Computed values

Within PBEsol, S diffusion along the coincidence interface of Cu(111) with N-terminated wurtzite AlN(000-1) (domain-matched at 13:9 surface unit cells, 13.9° twist, AlN carrying strains of -2.2% and -2.2%) (remark: the same calculation in r2SCAN missed its lab check; an idealized interface; the cell's two interfaces act on each other across the thin layer) is found to have an activation energy for migration of the S–vacancy pair on Cu sites along [-101] of 1.23 eV, an activation energy for migration of the S–vacancy pair on Cu sites along [1-21] of 1.23 eV, an energy barrier for S interstitial or interstitialcy migration along [-101] of 0.54 eV and an energy barrier for S interstitial or interstitialcy migration along [1-21] of 0.54 eV.

S diffusion along the coincidence interface of Cu(111) with two sheets of 2H-MoS2 (domain-matched at 19:12 surface unit cells, 6.6° twist, MoS2 carrying strains of -0.2% and -0.2%) was studied in RPBE+D4 (remark: the same calculation in r2SCAN missed its lab check; an idealized interface), where its activation energy for migration of the S–vacancy pair on Cu sites along [-101] equals 0.82 eV and its activation energy for migration of the S–vacancy pair on Cu sites along [1-21] equals 0.82 eV.

Within PBEsol, S diffusion along the coincidence interface of Cu(111) with bcc Ta(110) (domain matching at 14:10 surface unit cells, 10.2° twist, Ta carrying strains of 3.1% and -2.7%) (remark: the same calculation in r2SCAN missed its lab check; an idealized interface) is found to have an activation energy for migration of the S–vacancy pair on Cu sites along [-101] of 1.61 eV, an activation energy for migration of the S–vacancy pair on Cu sites along [1-21] of 1.61 eV, an energy barrier for S interstitial or interstitialcy migration along [-101] of 1.92 eV and an energy barrier for S interstitial or interstitialcy migration along [1-21] of 1.92 eV.